DFT results

Within HSE06, the lithium interstitial (Li$_\text{i}$) in B20 RuSi (remark: this charge state isn't settled) is found to have a distance from the Li atom to its nearest neighbour, Si (charge -1) of 2.04 Å.